amorphous InGaZnO4 of low density (5.24 g/cm³), 11 non-hydroxyl O atoms (those within 4 Å of the defect) at interstitial H (charge -1; as a hydroxyl; nearest metals Zn at 2.6 Å, In at 2.7 Å, In at 2.7 Å, Ga at 3.0 Å and Ga at 3.3 Å)
functional: r2SCAN
remark: not checked against measurements; a learned potential made the glass; metals trap two of the electrons, and in HSE06 such forms are almost never as stable as charge +1; includes a lasting rearrangement of the glass; without the cell's charged background, about 0.2 eV higher per unit of positive charge
mean initial-state chemical shift in O 1s binding energy with respect to the same sites in the defect-free host: -0.06 eV